Computed values

ferroelectric LiTaO3, Nb substituting for Li (Nb_Li) / r2SCAN meta-GGA / shortest Nb–O separation, defect charge +4 1.92 Å / niobium displacement from the lattice site in the +4 charge state 0.04 Å / shortest Nb–O separation, defect charge +3 1.93 Å / niobium displacement from the lattice site in the +3 charge state 0.11 Å / shortest Nb–O separation, defect charge -1 2.18 Å / niobium displacement from the lattice site in the -1 charge state 0.40 Å
cubic Sc2O3 [Ia-3], Nb substituting for Sc (Nb_Sc), Wyckoff 8a site, 6-fold coordinated by O, mean neighbour distance 2.12 Å / HSE06 hybrid DFT / shortest Nb–O separation, defect charge +2 1.99 Å / niobium displacement from the lattice site in the +2 charge state 0.00 Å / shortest Nb–O separation, defect charge 0 2.13 Å / niobium displacement from the lattice site in the 0 charge state 0.00 Å / shortest Nb–O separation, defect charge -1 2.24 Å / niobium displacement from the lattice site in the -1 charge state 0.01 Å